First-principles data

Co₄CuPt (P-6) / r²SCAN / c13: 124.4 GPa / c33: 378.3 GPa / c44: 76.54 GPa / maximum spin magnetic moment on a single atom: 2.021 μ_B / atomic orbital magnetic moment (most magnetic element): 0.086 μ_B / Poisson's ratio νH in the Hill approximation: 0.346
Ba3CaTi4O10 (I4/mmm) / GGA-PBEsol / c13: 72.93 GPa / c33: 161.3 GPa / c44: 63.49 GPa / maximum spin magnetic moment on a single atom: 0.073 μ_B / Poisson's ratio νH in the Hill approximation: 0.287 / longitudinal sound velocity vl (polycrystalline): 6.402 km s⁻¹
Mn₂Mo₃Ni₃Pt₂ (P4/mmm), on the lattice of Mn2Fe3Pt2Ni3 / r²SCAN (remark: doubtful) / c13: 277.2 GPa / c33: 352.1 GPa / c44: 176.6 GPa / maximum spin magnetic moment on a single atom: 3.779 μ_B / Poisson's ratio νH in the Hill approximation: 0.345 / longitudinal sound velocity vl (polycrystalline): 5.835 km s⁻¹
gamma AlTi / r²SCAN / c13: 88.56 GPa / c33: 183.7 GPa / c44: 123.9 GPa / Poisson's ratio νH in the Hill approximation: 0.238 / longitudinal sound velocity vl (polycrystalline): 7.599 km s⁻¹ / transverse wave speed cT in a polycrystalline solid: 4.453 km s⁻¹ [lab value: AlTi (γ, P4/mmm): Poisson's ratio 0.238]
CsPdRbSi₂ (P3m1) / GGA-PBEsol / c13: 2.64 GPa / c33: 159.7 GPa / c44: 1.49 GPa / Poisson's ratio νH in the Hill approximation: 0.318
CuInSiTe₄ (I-4) / r²SCAN / c13: 27.21 GPa / c33: 45.32 GPa / c44: 26.40 GPa / Poisson's ratio νH in the Hill approximation: 0.266 / longitudinal sound velocity vl (polycrystalline): 3.205 km s⁻¹ / transverse wave speed cT in a polycrystalline solid: 1.809 km s⁻¹
InLa₂Te (R-3m) / r²SCAN / c13: 41.96 GPa / c33: 77.10 GPa / c44: 42.03 GPa / Poisson's ratio νH in the Hill approximation: 0.310 / longitudinal sound velocity vl (polycrystalline): 3.549 km s⁻¹ / transverse wave speed cT in a polycrystalline solid: 1.864 km s⁻¹
Gd₂Pt₅Si₂ (P4/mmm) / HSE / c13: 142.7 GPa / c33: 255.1 GPa / c44: 90.79 GPa / maximum spin magnetic moment on a single atom: 7.101 μ_B / Poisson's ratio νH in the Hill approximation: 0.340 / longitudinal sound velocity vl (polycrystalline): 4.071 km s⁻¹
SrPdAs (P-6m2), on the lattice of BaPdAs / r²SCAN / c13: 14.55 GPa / c33: 68.01 GPa / c44: 16.60 GPa / Poisson's ratio νH in the Hill approximation: 0.285 / longitudinal sound velocity vl (polycrystalline): 3.717 km s⁻¹ / transverse wave speed cT in a polycrystalline solid: 2.039 km s⁻¹
CrIr2Zn (P4/mmm) / r²SCAN / c13: 186.9 GPa / c33: 332.8 GPa / c44: 138.2 GPa / Poisson's ratio νH in the Hill approximation: 0.284 / longitudinal sound velocity vl (polycrystalline): 5.234 km s⁻¹ / transverse wave speed cT in a polycrystalline solid: 2.875 km s⁻¹
Pt₂TiY (P4/mmm), on the lattice of YHfPt2 / r²SCAN / c13: 85.72 GPa / c33: 181.6 GPa / c44: 19.55 GPa / Poisson's ratio νH in the Hill approximation: 0.378 / longitudinal sound velocity vl (polycrystalline): 3.576 km s⁻¹ / transverse wave speed cT in a polycrystalline solid: 1.584 km s⁻¹
Co₈W (I4/mmm) / r²SCAN / c13: 135.4 GPa / c33: 200.6 GPa / c44: 143.8 GPa / maximum spin magnetic moment on a single atom: 1.762 μ_B / Poisson's ratio νH in the Hill approximation: 0.273 / longitudinal sound velocity vl (polycrystalline): 5.221 km s⁻¹